non-crystalline SiO2 with 4.1 surface OH groups per square nanometer, reaction Ru(chd)(CO)3 → Ru(chd)(CO)2* + CO (Ru(chd)(CO)3 = tricarbonyl(1,3-cyclohexadiene)ruthenium) at a full inhibitor layer of acetic acid (bound by AcOH + OH* → C2H3O2* + H2O; 3.4 per nm²), 1.45 nm² cell, gas at 10 Pa | transition-state theory on optB88-vdW//r2SCAN+rVV10 (remark: not checked against measurements; one patch of a glass that a learned potential made; the slab has a lower form; with estimated vibrations) | log10(r_net / s⁻¹) per site at 150 °C, competing reactions neglected -9.1 | log10(r_net / s⁻¹) per site at 250 °C, competing reactions neglected -7.4 | log10(r_net / s⁻¹) per site at 350 °C, competing reactions neglected -6.2
amorphous Ta2O5 with 4.7 OH per nm², reaction C3H9OSi* + H2 → C3H10OSi + H* at a full inhibitor layer of (dimethylamino)trimethylsilane (bound by SiMe3(NMe2) + H* → SiC3H9* + C2H7N; 3.9 per nm²), 1.27 nm² cell, gas at 10 Pa | transition-state theory on HSE06-D3(BJ)//r2SCAN+rVV10 (remark: r2SCAN+rVV10 missed its lab check on layers' densities and losses; one patch of a glass that a learned potential made; the loss may only thin the layer; the slab has a lower form) | log10(r_net / s⁻¹) per site at 150 °C, competing reactions neglected -16.3 | log10(r_net / s⁻¹) per site at 250 °C, competing reactions neglected -12.3 | log10(r_net / s⁻¹) per site at 350 °C, competing reactions neglected -9.9 | log10(r_net / s⁻¹) per site at 450 °C, competing reactions neglected -8.2